Calculated properties

Mo at the Σ3 (112)[1-10] symmetric tilt grain boundary in fcc Cu, substituting for Cu, 3.19 solute atoms per nm²; r2SCAN; shortest Mo-Cu distance: 2.53 Å; Bader charge of the Mo solute: 0.56 e; expansion normal to the boundary, relative to the clean one: 0.09 Å